Calculated properties

intermetallic IrPtNi4Al6 in #1, Hg substituting for Al (site 4 of 6), on 1 of 18 sublattice sites by DFT-HSE06 -> density of states within about 0.4 eV of the Fermi level 0.259 states/eV per atom
Pt2AuCu in R-3m, (11-20) surface, 12.4 Å film by DFT-HSE06 -> work function 5.0 eV
intermetallic IrCo7Ni2 in #12 by MACE-MPA-0 (machine-learned potential) -> bulk modulus 217 GPa
In2TeSe, neutral antisite Te on the Se sublattice in a sheet, vs. pure elements, 36 atoms/cell by DFT-PBEsol -> formation energy 0.3 eV
Sb2SSeI2 in Pm, sheet, 2 layers by HISS+SOC -> calculated band gap 1.5 eV
PdNb2Te6 (palladium niobium telluride), Ir substituting for Nb in a sheet, on 1 of 6 sublattice sites by DFT-PBEsol -> density of states within about 0.4 eV of the Fermi level 0.369 states/eV per atom
tungsten dinitride (WN2) in #227, Nb substituting for W, on 1 of 8 sublattice sites by DFT-PBEsol (remark: doubtful) -> net spin moment of the cell 0.142 μB, largest spin moment on one atom 0.012 μB
intermetallic Zr2PtNi2 in #127 by MACE-MPA-0 (machine-learned potential) -> bulk modulus 153 GPa
FrTl2F7 (francium thallium fluoride) in #65, neutral vacant Tl site, vs. pure elements, 30 atoms/cell by DFT-r2SCAN -> formation energy 10.4 eV
intermetallic La3AuZn2, (110) slab, ~8 Å thick by HSE12s+SOC -> calculated band gap 0.0 eV
intermetallic Sc4ZrRu5 in #123 by DFT-PBEsol -> volume 16 Å³/atom
intermetallic PtPb3Bi in #136 by DFT-r2SCAN -> lattice constant a 11.56 Å, lattice constant c 4.153 Å
TaPbSeS in #12 by rev-vdW-DF2 -> density of states within about 0.4 eV of the Fermi level 0.369 states/eV per atom
Rb2KV3Cl18 (rubidium potassium vanadium chloride) in #44 by DFT-r2SCAN (remark: doubtful: it includes the strain energy of another functional's geometry) -> formation energy -1.5 eV/atom
ScPbIO6 in #149, neutral Cu in an interstitial position, vs. pure elements, 27 atoms/cell by WC (remark: doubtful: it includes the strain energy of another functional's geometry) -> formation energy 0.0 eV
InAl3As4 in P3m1, neutral As vacancy (site 2 of 4), 32-atom cell by DFT (LDA) (remark: doubtful: the moment doesn't fit the electron count, so bands are partly filled on this k-mesh) -> calculated gap between filled and empty levels 0.000 eV
intermetallic NbPd5Al in #123, Cu substituting for Pd (11-fold site), on 1 of 20 sublattice sites by DFT-r2SCAN -> substitution energy 1.4 eV
SbTeCl in #156, neutral antisite Te on the Cl sublattice, supercell size: 27 atoms by DFT (LDA) (remark: doubtful: the moment doesn't fit the electron count, so bands are partly filled on this k-mesh) -> net spin moment of the cell 0.662 μB, largest spin moment on one atom 0.130 μB
Cd2Zn2S3Te in #160, (11-20) surface plane, 10.1 Å thick layer by WC -> electron affinity 3.9 eV
CaTcF6 in Fm-3m, (110) surface, 8.8 Å film by DFT-HSE06 -> density of states within about 0.2 eV of the Fermi level 0.654 states/eV per atom
TiCoNi4Al4 in P1 by DFT-HSE06 -> density of states within about 0.4 eV of the Fermi level 0.345 states/eV per atom
AgNi2GaF8 (silver nickel gallium fluoride) in #65 by DFT-r2SCAN (remark: doubtful) -> hole mass (harmonic mean over directions) 3.023 m_e
intermetallic Ba2CdBi2 in #36 by r2SCAN+D3(BJ) -> calculated widest gap near the Fermi level 0.371 eV, calculated gap between filled and empty levels 0.371 eV
CsGdMnSe3 (cesium gadolinium manganese selenide) in #63, Sb substituting for Se (next to 2 Mn), on 1 of 18 sublattice sites by PBEsol+DMFT (remark: not the ground state) -> largest lasting moment of a d shell in the paramagnet 4.713 μB, largest instantaneous moment of a d shell 4.745 μB
AgCu2PS4 in Pmn21 by revPBE0 -> calculated widest gap near the Fermi level 3.189 eV, calculated gap between filled and empty levels 3.189 eV
Ti8PdSi2Sb4 in C2, neutral Si vacancy, 30-atom cell by DFT-HSE06 -> density of states within about 0.4 eV of the Fermi level 0.636 states/eV per atom
intermetallic Ca4Mg in #114, (001) surface plane, 7.7 Å thick layer by DFT-PBEsol -> density of states within about 0.2 eV of the Fermi level 1.242 states/eV per atom
intermetallic RuAl6 in #63, Ag substituting for Al (site 3 of 3), on 1 of 24 sublattice sites by BEEF-vdW -> density of states within about 0.4 eV of the Fermi level 0.278 states/eV per atom
InSbS4 in #10, atomically thin sheet, 1L nanosheet by HSE06+BSE -> binding energy of the lowest direct exciton 0.806 eV
Ni9ZnSb2 in P4/mmm, Sn substituting for Zn, 1 in 4 by r2SCAN+rVV10 (remark: doubtful: it includes the strain energy of another functional's geometry) -> substitution energy 0.0 eV
CsBaIrH6 (cesium barium iridium hydride) in #216, Pd substituting for Ir, on 1 of 8 sublattice sites by r2SCAN+rVV10 -> net spin moment of the cell 1 μB, largest spin moment on one atom 0.194 μB
Rb2LiTiCl6 (rubidium lithium titanium chloride) in #164 by HSE12s -> net magnetic moment 0.1 μB/atom